First-principles data

With HISS + one-dimensional multiphonon theory with HSE06 coupling, we obtain for a C self-interstitial in 3C-SiC (net spin moment: 1 μB for charge +1, 2 μB for charge 0) (remark: a lower electronic state was found; the spin is unsure; from an extrapolated curve; other routes probably dominate; such values missed their lab check badly, and real capture can be far faster) a direct multiphonon hole capture cross-section at 300 K, charge state 0 of 2.3e-20 cm².
Calculations on Ni(CH2CHCH2)2* ⟶ Ni(CH2CHCH2)* + CH2CHCH2* on Ni/Si-terminated NiSi(111) with a prior CH2CHCH2 areal density of 1.7 per nm² (lateral cell area: 1.16 nm²) with r2SCAN+rVV10//rev-vdW-DF2 (remark: the same calculation in rev-vdW-DF2 missed its lab check on clean surfaces' barriers; the layer rearranges into a higher form than its reference, and a lower one may exist) yield a transition-state energy relative to the adsorbed reactant of 0.21 eV and an apparent activation energy relative to the gas-phase reactant of -2.17 eV.
With PBEsol, we obtain for La-substituted Pbca Hf0.5Zr0.5O2 (antipolar orthorhombic), La/(all cations) = 12.5%, compensating O vacancy site fraction = 3.12% (0% biaxial strain relative to the polar phase's (001) plane, lowest-energy orientation for this phase, one Hf14Zr14La4O62 SQS cell) (remark: not checked against measurements) an energy relative to the polar orthorhombic Pca2_1 film of 3.8 meV per formula unit.
Calculations on Sb on La's site in hexagonal La2O3 (space group P-3m1) (net spin 1 μB at charge -1 and 0 μB at charge -2, in a metastable form at charge -1) with DD-r2SCAN (remark: one charge is never the lowest (negative U); such barriers missed their lab check, and real ones can be far lower) yield a Marcus-theory energy barrier to electron capture, initial charge -1 of 0.35 eV.
Calculations on the etch step (*Ge)GeBr3 + H2O(g) → *GeH + GeBr3(OH)(g) (H2O breaking the last Ge-Ge back bond) on Ge(111) with a monolayer of H (one on each outermost Ge atom) (1.25 nm² slab model) with r2SCAN+rVV10 yield a length of the newly formed Ge–H bond in the product of 1.54 Å.
Calculations on the reaction O-H* + ZrI4 → O-ZrI3* + HI (first ligand exchange) on α-Al2O3(0001) bearing 15.3 bridging OH per nm² (hydroxylated) (lateral cell size 1.37 nm²) with HSE06-D3(BJ)//r2SCAN+rVV10 (remark: r2SCAN+rVV10 missed its lab check on barriers; a higher saddle may lie on the way; a lower path may exist) yield an E(TS) − E(adsorbed reactants) of 1.87 eV, an energy of the activated complex with the isolated reactants taken as zero of -1.59 eV and a transition-state energy relative to the adsorbed products of 0.80 eV.
With LDA, we obtain for an antiparallel bilayer of CdI2-type ZnBr2 on ZrS2 in AbC BaC stacking (sites lettered from the bottom, anions in capitals, strained to a common lattice) (remark: not checked against measurements) a stacking energy with respect to AbC AcB of 15.64 meV per unit cell, a van der Waals gap (distance between facing atomic planes) of 3.058 Å, an out-of-plane potential difference (top minus bottom, in vacuum) of 89.0 mV, a wavenumber of the rigid-layer shear mode of 12.0 cm-1 and a layer-breathing phonon frequency with the layers treated as rigid of 33.5 cm-1.
Calculations on the aqueous oxidation of the Si-P bond of SiH2(OH)-PH2 (a cluster model of phosphorus-doped silicon) by H2O2 with NH3 (3 extra explicit H2O, preassociated etchant at 1 mol/L, multistep oxidation) with ωB97M-V/SMD//B3LYP-D4 (remark: this method missed its lab check) yield a gas-phase electronic energy term in the Gibbs free energy barrier ΔG‡ at 25 °C of -8.5 kJ/mol, an implicit solvation contribution to the free energy barrier at 25 °C of -1.9 kJ/mol, a ΔZPVE term in ΔG‡ (25 °C) of 10.5 kJ/mol, a thermal enthalpy part of the Gibbs energy barrier at 25 °C of -1.5 kJ/mol and an activation entropy term −TΔS‡ at 25 °C of 56.3 kJ/mol.
Calculations on Hf-site K in HfZrO4 (space group P21) (ordered phase of the alloy) with DD-RSH-CAM (remark: this charge state isn't settled) yield a minimum K–O interatomic distance in charge state +3 of 2.39 Å and an off-center displacement of K (charge state +3) of 0.60 Å.
Calculations on Ta-site Cd in trigonal Ta2N (space group P-31m) with r2SCAN (remark: not checked against measurements) yield a defect formation energy of dissolved Cd, chemical potentials fixed by bulk Cd and bulk Ta of 3.30 eV.
With B3LYP-D4/C-PCM, we obtain for the second saddle point on the aqueous HF pathway for scission of the Si-O bond of Si(CH3)(OH)2-OSiH3, a model cluster for a low-k organosilicate (2 further explicit waters, etchant at 1 mol/L, associative path; at this point: 2 H transfers) a r(Si–O_leaving) of 1.805 Å and a magnitude of the imaginary vibrational frequency of 606 cm-1.
Calculations on Lu on Hf's site next to W on Hf's site in monoclinic HfO2 (space group P21/c) (charge -1, spin 1, about C1 symmetry, nucleus: W with 7 O at 1.99 to 2.19 Å, part of the defect and with the most spin) with HSE06 yield a net unpaired spin inside the atomic Voronoi polyhedron of 1.508 electrons, a s-orbital spin population in the atom's PAW sphere of 0.071 electrons, a net p-electron spin within the atom's projector augmented-wave sphere of 0.006 electrons, a d-projected spin magnetization within the atom's PAW sphere of 1.433 electrons and a Nf↑ − Nf↓ in the atom's PAW sphere of 0.001 electrons.